orthorhombic Sr₂AuGeSi₂ (space group No. 69); r²SCAN; imaginary part of the dielectric constant due to interband transitions at 3 eV: 12; imaginary part of the dielectric constant due to interband transitions at 5 eV: 6.8
hexagonal Ti₃Ni₂Cu₃ (space group No. 189); r²SCAN; imaginary part of the dielectric constant due to interband transitions at 3 eV: 18; imaginary part of the dielectric constant due to interband transitions at 5 eV: 8.8
rhombohedral SrAl (space group No. 166); r2SCAN+rVV10; imaginary part of the dielectric constant due to interband transitions at 3 eV: 4.8; imaginary part of the dielectric constant due to interband transitions at 5 eV: 3.8
orthorhombic LaRhPd (space group No. 74); r²SCAN; imaginary part of the dielectric constant due to interband transitions at 3 eV: 19; imaginary part of the dielectric constant due to interband transitions at 5 eV: 9.3
cubic Co₃SnB (space group No. 221); r²SCAN; imaginary part of the dielectric constant due to interband transitions at 3 eV: 6.6; imaginary part of the dielectric constant due to interband transitions at 5 eV: 16
tetragonal Ca₂Rh₃GaSi₄ (space group No. 115); r²SCAN; imaginary part of the dielectric constant due to interband transitions at 3 eV: 10; imaginary part of the dielectric constant due to interband transitions at 5 eV: 6.6
tetragonal Rh₅IrZn₄ (space group No. 123); r²SCAN; imaginary part of the dielectric constant due to interband transitions at 3 eV: 14; imaginary part of the dielectric constant due to interband transitions at 5 eV: 5.4
orthorhombic Nb₁₂In₃Si (space group No. 47); r²SCAN; imaginary part of the dielectric constant due to interband transitions at 0.5 eV: 118; imaginary part of the dielectric constant due to interband transitions at 0.75 eV: 59; imaginary part of the dielectric constant due to interband transitions at 1 eV: 33; imaginary part of the dielectric constant due to interband transitions at 1.25 eV: 33; imaginary part of the dielectric constant due to interband transitions at 1.5 eV: 31; imaginary part of the dielectric constant due to interband transitions at 2 eV: 26
Ir2TiGe (space group I4/mmm); r²SCAN; imaginary part of the dielectric constant due to interband transitions at 3 eV: 30; imaginary part of the dielectric constant due to interband transitions at 5 eV: 10
tetragonal Ba₂Au₇Sn (space group No. 115); r²SCAN; imaginary part of the dielectric constant due to interband transitions at 0.5 eV: 71; imaginary part of the dielectric constant due to interband transitions at 0.75 eV: 45; imaginary part of the dielectric constant due to interband transitions at 1 eV: 36; imaginary part of the dielectric constant due to interband transitions at 1.25 eV: 24; imaginary part of the dielectric constant due to interband transitions at 1.5 eV: 18; imaginary part of the dielectric constant due to interband transitions at 2 eV: 13
monoclinic Ba₂Ag₅Ga₄ (space group No. 12); r²SCAN; imaginary part of the dielectric constant due to interband transitions at 0.5 eV: 54; imaginary part of the dielectric constant due to interband transitions at 0.75 eV: 45; imaginary part of the dielectric constant due to interband transitions at 1 eV: 31; imaginary part of the dielectric constant due to interband transitions at 1.25 eV: 23; imaginary part of the dielectric constant due to interband transitions at 1.5 eV: 21; imaginary part of the dielectric constant due to interband transitions at 2 eV: 18
Y3Pt3Al8 (space group C2/m); r²SCAN; imaginary part of the dielectric constant due to interband transitions at 3 eV: 14; imaginary part of the dielectric constant due to interband transitions at 5 eV: 8.0